DFT results

a photodiode's simulation (drift-diffusion, with HSE06's gap and carriers and r2SCAN+rVV10's spectrum) run on YInSe3 (Pnma, no. 62), wavelength: 980, thickness: 1500, diameter: 20, bias: 2, gap: HSE06, bands: hse06 finished: QE (λ = 980 nm) = 0.00 %, efficiency-bandwidth product = 0.00 GHz